First-principles data

Crystal, Space group, System, Functional, Remark, Defect formation energy [eV]
PtRhScMg, F-43m, "neutral missing platinum atom (v_Pt), 32-atom host supercell, chemical potentials taken from the elemental phases", PET-OMat-S (machine-learned potential), -, 2.54
HfScBa2O6, Fm-3m, "neutral native oxygen interstitial (O_i), 30-atom host supercell, chemical potentials taken from the elemental phases", PBEsol, -, 0.69
ScZrSi, P-62m, "neutral Sc-on-Si antisite (next to 6 Sc and 3 Zr), 27-atom cell, from the pure elements", LDA, doubtful: it includes the strain energy of another functional's geometry, 3.07
Zn4Ag4Au5, P-1, "neutral native gold interstitial (Au_i), 26-atom host supercell, chemical potentials taken from the elemental phases", PET-OMat-S (machine-learned potential), "doubtful: the cell, or its vacuum, may be too small for this result", 1.06
Pd12CuSb3, P4/mmm, "neutral Sb-on-Pd antisite (site 4 of 5), 32-atom cell, from the pure elements", PBEsol, -, -0.15
Sc5As4Se, Immm, "neutral Sc vacancy (site 2 of 3), 30-atom cell, from the pure elements", MACE-MPA-0 (machine-learned potential), -, 3.87
AuPdPt2Mg4, R-3m, "neutral gold on the platinum site (Au_Pt), 32-atom host supercell, chemical potentials taken from the elemental phases", TM, doubtful: it includes the strain energy of another functional's geometry, 0.47
Al2IrRu3Ti2, P4/mmm, "neutral ruthenium on the titanium site (Ru_Ti), 32-atom host supercell, chemical potentials taken from the elemental phases", HSE06, doubtful: it includes the strain energy of another functional's geometry, 3.27
LaZrGe, I4/mmm, "neutral La vacancy, 30-atom cell, from the pure elements", r2SCAN+SOC, -, 2.63
In5PdCa, P4/mmm, "neutral missing calcium atom (v_Ca), 28-atom host supercell, chemical potentials taken from the elemental phases", r²SCAN, doubtful, 2.00
Pb4SeTe3, Pm, "neutral selenium on the tellurium site (Se_Te) (site 2 of 3), 32-atom host supercell, chemical potentials taken from the elemental phases", PET-MAD-S 1.6 (machine-learned potential), -, -0.24
langasite Ba3Fe3Si2TaO14, -, "neutral missing oxygen atom (v_O) (site 1 of 3), 46-atom host supercell, chemical potentials taken from the elemental phases", AM05, not the ground state; doubtful: it includes the strain energy of another functional's geometry, 5.21